DFT results

At the DFT (PBEsol) level, Sb substituting for S (site 1 of 2) in a sheet of S6SnTiZr (1 out of 24) (remark: doubtful) shows a WF of 5.68 eV. At the HISS level, the (11-20) surface of CaZnPH in P63mc (6.0 Å film) shows an ionisation energy of 4.99 eV. According to r2SCAN meta-GGA, tetragonal MnNi5PdPt in No. 123 has a DOS near E_F (about ±0.4 eV) of 0.939 states/eV per atom, a spin polarization P close to the Fermi level of -54.39 % and a highest spin moment of any atom of 3.726 μB. At the AM05 level, orthorhombic Br3Ca2Cl4Cs4I in No. 38 shows a m_e* of 0.37 m₀. At the r2SCAN meta-GGA level, N substituting for C in a sheet of CNb2Se2 (1 out of 9) shows a length of lattice vector a of 3.336 Å, a z_max − z_min of the atomic positions of 5.891 Å and a relative change in area per atom of 0.104 %. At the HISS level, the (0 1 0) orthorhombic Rh3V2 surface in No. 71 (3.6 Å slab) (remark: doubtful) shows a WF of 4.35 eV. According to MS0, monoclinic AlGa4P3Sb2 in No. 8 has a calculated largest gap near E_F of 0.862 eV and a calculated energy separation between the highest filled and lowest empty states of 0.862 eV. According to vdW-DF3-opt1, Al substituting for Zn in Pd8Zn2P in P4/mmm (1 in 8) (remark: doubtful: it includes the strain energy of another functional's geometry) has a substitutional energy of -1.35 eV. At the HSE06+D3(BJ) level, a sheet of In2Sb4Se4Te5 in Cm (1 layer) shows an ionisation energy of 5.45 eV. According to DFT (PBEsol), the neutral Sc vacancy in cubic Pd2ScY in No. 225 (32-atom cell, chemical potentials of the pure elements) has an E_f of 1.73 eV. According to r2SCAN meta-GGA, the neutral Ba vacancy in tetragonal AuBaGeZn2 in No. 107 (25-atom supercell) has a mean outward relaxation of the nearest neighbours around the defect of -0.041 Å and a greatest distance moved by any host atom of 0.157 Å. At the r2SCAN meta-GGA level, a (100) film of CaY2Zn2 (about 12 Å thick (on the ordered crystal's own axes), with Sc for the outermost Y) shows a WF of 3.47 eV. According to HSE06 hybrid DFT, Bi substituting for Si in Co2HfSi2 in I4/mmm (25% Bi) has a DOS near E_F (about ±0.4 eV) of 0.287 states/eV per atom, a spin polarization P close to the Fermi level of -16.19 %, a total spin moment per cell of 4.538 μB and a highest spin moment of any atom of 1.297 μB. At the MACE-MPA-0 (machine-learned potential) level, the (1 0 0) tetragonal Cd4MnS4Se surface in No. 82 (4.6 Å slab) shows a surface energy per unit area of 0.50 J m⁻². According to HISS, BaLaCuO4 in I4mm has a DOS near E_F (about ±0.4 eV) of 0.194 states/eV per atom. According to HSE06 hybrid DFT, the (1 0 0) tetragonal MgRh2Zn2 surface in No. 127 (3.4 Å slab) has a DOS near E_F (about ±0.2 eV) of 0.261 states/eV per atom.